Simulation summary

crystal & symmetry & method & NN W–Mo separation [angstrom] & NN Nb–Mo separation [angstrom] \\
\hline
Mo2WNb & P4/mmm, No. 123 & r2SCAN meta-GGA & 2.74 & 2.78 \\